We ran r2SCAN with semicore states on an In atom (bonded to 5 O at 2.08 to 2.28 Å) in amorphous In-Ga-Zn oxide (In:Ga:Zn = 4:1:1) (defect-free, quenched sample 1) (remark: such values missed their lab check, which had only other elements; a learned potential made the glass) and found that its C_Q (e²qQ/h) of ¹¹⁵In is -170 MHz. When an In atom (bonded to 5 O and 1 H; to 6 O without the defect; 2.30 Å from the defect) at an O vacancy holding two H (charge +2; as one H on metal and a hydroxyl; the missing O was bonded to 3 In and 1 Zn; nearest metals Zn at 1.7 Å, In at 2.2 Å, In at 2.3 Å, In at 2.5 Å and Zn at 3.0 Å) in non-crystalline InGaZnO4 is calculated with HSE06 on r2SCAN geometries (remark: such values missed their lab check, which had only other elements; a learned potential made the glass), the C_Q (e²qQ/h) of ¹¹⁵In is 225 MHz. We ran LAK on r2SCAN geometries on an In atom (bonded to 6 O at 2.07 to 2.58 Å) in amorphous InGaZnO_x (In/Ga/Zn molar ratio 10/1/1) (defect-free quenched configuration #2) (remark: such values missed their lab check, which had only other elements; a learned potential made the glass) and found that its C_Q (e²qQ/h) of ¹¹⁵In is 287 MHz. We ran HSE06 on r2SCAN geometries on an In atom (bonded to 5 O; to 6 O without the defect; 3.17 Å from the defect) at interstitial H (charge -1; as a hydroxyl; nearest metals In at 2.5 Å, Ga at 2.5 Å, In at 2.6 Å, In at 2.6 Å and In at 2.9 Å) in amorphous In-Ga oxide (In:Ga = 2:1) (remark: such values missed their lab check, which had only other elements; a learned potential made the glass; it may ionize in a larger cell; metals trap two of the electrons, and in HSE06 such forms are almost never as stable as charge +1; includes a lasting rearrangement of the glass) and found that its C_Q (e²qQ/h) of ¹¹⁵In is 206 MHz.